crystal & space group & system & functional & remark & result \\
\hline
BaGa2Te4 & Cccm & - & GLLB-SC & - & mh* (harmonic average over directions) 0.526 mₑ \\
Ti2RuNiSb2 & I-42d & - & DFT-PBEsol & - & mh* (harmonic average over directions) 0.761 mₑ; Voigt–Reuss–Hill shear modulus 66.47 GPa; isotropic Young's modulus in the Voigt–Reuss–Hill (VRH) scheme 173.8 GPa; elastic stiffness constant C11 239.9 GPa; elastic stiffness constant C12 107.0 GPa \\
Na3Ba3PBi2 & P-62m & - & r2SCAN-L & - & mh* (harmonic average over directions) 0.269 mₑ \\
SrCaMgAsSb & Cmc21 & - & DFT-r2SCAN & - & mh* (harmonic average over directions) 0.725 mₑ \\
Au2AsPO8 & C2 & - & DFT-HSE06 & - & mh* (harmonic average over directions) 2.400 mₑ; mixing energy relative to AuPO4 and AuAsO4 in the C2/c structure 4.561 meV atom⁻¹ \\
Tl4ZrTe4 & C2/m & - & DFT-PBEsol & doubtful: the gap is so narrow that the bands may be inverted & mh* (harmonic average over directions) 0.236 mₑ \\
GeGa2Te4 & I-4 & - & DFT-HSE06 & - & mh* (harmonic average over directions) 0.408 mₑ \\
K2PtSe2 & C2/m & - & DFT-PBEsol & doubtful & mh* (harmonic average over directions) 1.589 mₑ \\
In4PAsSb2 & Amm2 & - & DFT-HSE06 & doubtful: the gap is so narrow that the bands may be inverted & mh* (harmonic average over directions) 0.059 mₑ \\
Cd2Zn2S3Se & Cm & - & DFT-r2SCAN & - & mh* (harmonic average over directions) 0.409 mₑ; Voigt–Reuss–Hill shear modulus 22.93 GPa; isotropic Young's modulus in the Voigt–Reuss–Hill (VRH) scheme 61.55 GPa; Poisson's ratio (Voigt–Reuss–Hill average) 0.342; longitudinal acoustic velocity (polycrystalline average) 4.485 km/s; transverse acoustic velocity vT in polycrystalline form 2.196 km/s \\
Zn4SeTeS2 & Cm & - & DFT-PBEsol & - & mh* (harmonic average over directions) 0.299 mₑ; Voigt–Reuss–Hill shear modulus 28.50 GPa; isotropic Young's modulus in the Voigt–Reuss–Hill (VRH) scheme 74.65 GPa; frequency of the highest optical mode at Γ in the computed cell 299.8 cm-1; mixing energy relative to Zn4SeTe3 and Zn4SeS3 in the Cm structure 34.80 meV atom⁻¹; Poisson's ratio (Voigt–Reuss–Hill average) 0.310 \\
K2CdGeSe4 & I-42m & - & DFT-r2SCAN & - & mh* (harmonic average over directions) 0.946 mₑ \\
SrMgSe2 & R-3m & - & r2SCAN+SOC & - & mh* (harmonic average over directions) 0.416 mₑ \\
PbCdSn2Se3S & Cm & - & DFT-PBEsol & doubtful: the gap is so narrow that the bands may be inverted & mh* (harmonic average over directions) 0.177 mₑ \\
ZnGa2Po3Te & Cm & - & DFT-r2SCAN & doubtful: the gap is so narrow that the bands may be inverted & mh* (harmonic average over directions) 0.089 mₑ \\
Li2AlGaTeSe3 & P1 & - & DFT-r2SCAN & - & mh* (harmonic average over directions) 0.533 mₑ; mixing energy relative to Li2AlGaTe4 and Li2AlGaSe4 in the Pc structure 10.01 meV atom⁻¹ \\
CsTaAsPO8 & Cm & - & DFT-HSE06 & doubtful: two programs disagree under PBEsol & mh* (harmonic average over directions) 4.277 mₑ \\
Mg6S5Te & C222 & - & DFT-HSE06 & doubtful & mh* (harmonic average over directions) 1.034 mₑ \\
Bi7SbS12 & Pm & - & TPSS & - & mh* (harmonic average over directions) 3.998 mₑ \\
Na3CrSiCO7 & P21/m & - & DFT-PBEsol & doubtful & mh* (harmonic average over directions) 4.719 mₑ \\
CsPSSe2 & Immm & - & SCAN+rVV10 & - & mh* (harmonic average over directions) 1.102 mₑ \\
TiP2O6F2 & P-3m1 & two-dimensional crystal, 3 layers & mTASK & - & mh* (harmonic average over directions) 1.306 mₑ \\
Ag2Al2STe3 & C2 & - & DFT-r2SCAN & - & mh* (harmonic average over directions) 0.351 mₑ; Voigt–Reuss–Hill shear modulus 18.10 GPa; isotropic Young's modulus in the Voigt–Reuss–Hill (VRH) scheme 48.49 GPa; Poisson's ratio (Voigt–Reuss–Hill average) 0.340; longitudinal acoustic velocity (polycrystalline average) 3.834 km/s; transverse acoustic velocity vT in polycrystalline form 1.889 km/s \\
K3RbAl4As4O2 & P1 & - & DFT-HSE06 & doubtful & mh* (harmonic average over directions) 0.450 mₑ \\
Pb2InGa3O8 & R-3m & - & DFT-r2SCAN & - & mh* (harmonic average over directions) 0.980 mₑ; mixing energy relative to PbIn2O4 and PbGa2O4 in the Fd-3m structure -19.58 meV atom⁻¹ \\
Sr6HfO8 & Fm-3m & - & DFT (LDA) & doubtful & mh* (harmonic average over directions) 1.264 mₑ \\
Bi6Se4S2Te3 & Cm & - & DFT (LDA) & - & mh* (harmonic average over directions) 0.769 mₑ \\
Li3PTe2Se2 & Pc & - & DFT-r2SCAN & - & mh* (harmonic average over directions) 0.933 mₑ; Voigt–Reuss–Hill shear modulus 8.78 GPa; isotropic Young's modulus in the Voigt–Reuss–Hill (VRH) scheme 23.44 GPa; frequency of the highest optical mode at Γ in the computed cell 423.9 cm-1; mixing energy relative to Li3PSe4 and Li3PTe4 in the Pmn21 structure 5.401 meV atom⁻¹; Poisson's ratio (Voigt–Reuss–Hill average) 0.335 \\
antimony triselenide & P21/c & two-dimensional crystal, 2 layers & TM & - & mh* (harmonic average over directions) 0.428 mₑ \\
KAl2NbO6 & C2/c & - & DFT-r2SCAN & doubtful & mh* (harmonic average over directions) 4.501 mₑ \\
K4Ag2Au2SeS3 & Imm2 & - & DFT-HSE06 & - & mh* (harmonic average over directions) 0.304 mₑ; mixing energy relative to K2AgAuS2 and K2AgAuSe2 in the P-6m2 structure 3.842 meV atom⁻¹ \\
ordered W0.2Mo0.8S2 & Cm & two-dimensional crystal, 2 layers & optB88-vdW & - & mh* (harmonic average over directions) 0.991 mₑ \\